Simulation summary

Calculations on Mg3ZnO4 in Pm-3m with rigid-ion Morse (force field) yield an elastic Debye temperature of 753.9 K. With r²SCAN, we obtain for L10 PdPt an elastic Debye temperature of 255.7 K. As measured, Sn (I41/amd) has a Debye temperature of 199 K (calorimetric, limit T to 0 K). Calculations on hexagonal diamond Sn in P6$_3$/mmc with GGA-PBE yield an elastic Debye temperature of 198.8 K. Calculations on In5PAs4 in Cm with PET-OMat-S+D3(BJ) (machine-learned potential) yield an elastic Debye temperature of 242.2 K. Calculations on ordered Hf$_{0.5}$Ti$_{0.5}$B in P2$_1$/m with LDA yield an elastic Debye temperature of 659.4 K. Calculations on InNa$_3$O$_2$ in Pmmm with SevenNet-l3i5 (machine-learned potential) yield an elastic Debye temperature of 308.4 K. Calculations on AlBAs$_2$ in R3m with LDA yield an elastic Debye temperature of 474.4 K. Calculations on In$_2$AlN$_3$ in P3m1 with GGA-PBE yield an elastic Debye temperature of 452.6 K. Experiment gives Fe (Im-3m) a Debye temperature of 470 K (α (bcc), ferromagnetic). Calculations on bcc Fe with r²SCAN yield an elastic Debye temperature of 422.5 K. When InP (F-43m) is measured, the Debye temperature is 425 K (quoted as acoustic-phonon Debye temperature, approximate). Calculations on wurtzite InP in P63mc with LDA yield an elastic Debye temperature of 298.2 K. Calculations on ordered Cs$_{0.8}$K$_{0.2}$F in C2/m with GGA-PBEsol yield an elastic Debye temperature of 199.1 K. With GGA-PBEsol, we obtain for ordered CdSe$_{0.5}$Te$_{0.5}$ in R-3m an elastic Debye temperature of 213.5 K. Calculations on TaVC$_2$ in R-3m with GGA-PBEsol yield an elastic Debye temperature of 711.6 K. Calculations on In2GaAl2Sb5 in R3m with PET-MAD-S 1.6 (machine-learned potential) yield an elastic Debye temperature of 226.1 K. Calculations on HfZrGe2 in Pmmn with MACE-MPA-0 (machine-learned potential) (remark: doubtful) yield an elastic Debye temperature of 286.9 K. Calculations on In$_2$GaP$_3$ in P3m1 with r²SCAN yield an elastic Debye temperature of 337.3 K. Calculations on Al4PAs2Sb in I-42m with GGA-PBE yield an elastic Debye temperature of 381.6 K. With PET-OMat-S (machine-learned potential), we obtain for Ga$_3$PAs$_2$ in Imm2 an elastic Debye temperature of 342.7 K. With r²SCAN, we obtain for Mg$_6$SSe$_5$ in R3 an elastic Debye temperature of 272.8 K. With GGA-PBEsol, we obtain for ordered Ta$_{0.5}$Nb$_{0.5}$Ru in P4/mmm an elastic Debye temperature of 351.3 K. With r²SCAN+rVV10, we obtain for ZrGeO$_4$ in I-4m2 an elastic Debye temperature of 493.6 K. With r²SCAN, we obtain for GaB$_3$Sb$_4$ in Amm2 an elastic Debye temperature of 392.5 K. With r²SCAN, we obtain for Li2NiO2 in Immm an elastic Debye temperature of 620.1 K. Calculations on Ga$_2$AlNP$_2$ in Imm2 with PET-OMat-S (machine-learned potential) yield an elastic Debye temperature of 503.7 K. Calculations on HfNbC$_2$ in P4/mmm with r²SCAN yield an elastic Debye temperature of 640.9 K. With GGA-PBEsol, we obtain for Li7VO6 in R3 an elastic Debye temperature of 708.5 K. Calculations on MnPbS$_2$ in C2/m with PET-OMat-S (machine-learned potential) yield an elastic Debye temperature of 248.8 K. Calculations on InAl$_5$Sb$_6$ in Pmm2 with PET-MAD-S 1.6 (machine-learned potential) yield an elastic Debye temperature of 251.8 K. Calculations on GaAlP2 in R3m with GGA-PBE yield an elastic Debye temperature of 472.5 K. With GFN1-xTB (tight binding), we obtain for ordered Si$_{0.5}$Ge$_{0.5}$ in Pmma an elastic Debye temperature of 383.1 K. Experiment gives CdS (P63mc) a Debye temperature of 215 K (wurtzite, calorimetric, low-temperature limit). With GGA-PBEsol, we obtain for wurtzite CdS in P6$_3$mc an elastic Debye temperature of 218.7 K. Calculations on HfTaGe$_2$ in P4/mmm with rev-vdW-DF2 yield an elastic Debye temperature of 292.1 K.